DFT results

Compound; Space group; Case; expt.; Method; Work function [eV]
rutile WO2; P4_2/mnm; (100) face, 12.5 Å thick; WO2 (P21/c): work function = 4.95 eV; WC; 5.93
MoC; F-43m; (110) face, 8.2 Å thick; MoC (phase not stated): work function = 3.8 eV; PBEsol; 4.97
MnP-type PdSi; Pnma; (001) face, 12.1 Å thick; -; PBE; 4.57
WMoN2; P6_3/mmc; (11-20) face, 5.7 Å thick; -; PW91; 4.18